Within SevenNet-l3i5 (machine-learned potential), KAgO2 (Cmcm) is found to have a relative energy E_rel (reference: Pmmm structure) of -26.39 meV atom⁻¹.